Calculated properties

Formula & Case & Functional & Remark & Result \\
\hline
free-standing (011) slab of polar orthorhombic (Pca21) ZrO₂ with 8 cation layers & polar axis along c, 5 H₂O adsorbed on each surface per 38 Å² cell & r2SCAN on r2SCAN+rVV10 geometries & not checked against measurements; includes the effect of the field from its faces' net charge & excess energy per surface area (mean of both faces, relative to the crystal and free H2O at 0 K) -0.615 J/m²; energy relative to the bulk monoclinic (P21/c) phase and free H2O at 0 K -131.6 meV per cation \\
unsupported (001) nanosheet comprising 2 cationic layers of orthorhombic Pbcn-HfO₂ & hkl relative to a 4.9 Å × 5.7 Å × 5.2 Å cell, unpassivated & one-shot HSE06 on r2SCAN+rVV10 orbitals and geometries & not checked against measurements; the film left that phase as it relaxed, and what it became depends on the search & excess energy per surface area (mean of both faces, relative to the crystal) 1.333 J/m²; energy relative to the bulk monoclinic (P21/c) phase 1228.7 meV per cation \\
free-standing (011) slab of polar orthorhombic (Pca21) Hf₀.₅Zr₀.₅O₂ with 8 cation layers & polar axis along c, alternating Hf and Zr planes, 1 NH₃ adsorbed per 37 Å² surface cell on each side & r2SCAN+rVV10 & not checked against measurements; includes the effect of the field from its faces' net charge; it may have no barrier to the lower form; only metastable & excess energy per surface area (mean of both faces, relative to the crystal and free NH3 at 0 K) 1.430 J/m²; energy relative to the bulk monoclinic (P21/c) phase and free NH3 at 0 K 456.7 meV per cation; energy above the lowest structure found for this film 57 meV per cation \\